Simulation summary

Q: What does r²SCAN+D3(BJ) give for the (10-10) surface plane of calcium-intercalated graphite (CaC<sub>6</sub>) (film thickness 3.7 Å)?
A: The work function is 4.58 eV.

Task: estimate the PBEsol+SOC result for an ultrathin sheet of tantalum iron telluride TaFeTe<sub>2</sub> in P3m1, #156 (3-layer) (remark: doubtful).
Answer: work function 4.37 eV

Q: What does r²SCAN+SOC give for intermetallic Nb<sub>4</sub>WMo<sub>5</sub>(1 1 0) in P4/mmm, #123 (film thickness 9.0 Å)?
A: The work function is 4.45 eV.

Q: What does PBEsol give for a (110)-cut slab of intermetallic Hf<sub>2</sub>Pt<sub>3</sub>Pd (about 7 Å thick, with rhodium in place of the outermost palladium)?
A: The work function is 4.64 eV.

Task: estimate the LDA result for the (100) surface of Ni4Zn3Ge in I4/mmm (7.7 Å film).
Answer: work function 4.42 eV

Task: estimate the SG4 result for intermetallic CaBi(10-10) in P6<sub>3</sub>/mmc, #194 (film thickness 8.4 Å) (remark: doubtful).
Answer: work function 2.76 eV

Q: What does PBEsol give for the (1 0 0) surface plane of titanium niobium vanadium oxide Ti<sub>2</sub>NbVO<sub>8</sub> in Imm2, #44 (film thickness 9.8 Å)?
A: The work function is 4.82 eV.

Task: estimate the r2SCAN result for the (001) surface of Pd3Ag2S in P4132 (5.4 Å film).
Answer: work function 4.96 eV

Q: What does r2SCAN give for a (10-11) film of Ta6Mo (about 8 Å thick ({653} on the underlying cubic axes), with Hf for the outermost Ta)?
A: The work function is 3.62 eV.

Task: estimate the SG4 result for intermetallic Cu<sub>5</sub>Zn<sub>6</sub>(0 0 1) in Immm, #71 (film thickness 11.3 Å).
Answer: work function 4.49 eV

Q: What does r2SCAN give for a (11-20)-cut slab of intermetallic InGa<sub>4</sub>Bi (about 7 Å thick, with zinc in place of the outermost gallium) (remark: doubtful)?
A: The work function is 4.16 eV.

Q: What does r2SCAN give for a (100)-cut slab of intermetallic CaPdAuGa<sub>2</sub> (thickness t ≈ 8 Å (ordered-cell indices), Ag substitution at the outermost Au sites)?
A: The work function is 3.94 eV.